{"formula": "C18H12N2O2", "sg": "C2", "xc": "rVV10", "remark": "doubtful", "directionally averaged hole effective mass (harmonic mean) [m_0]": 4.301}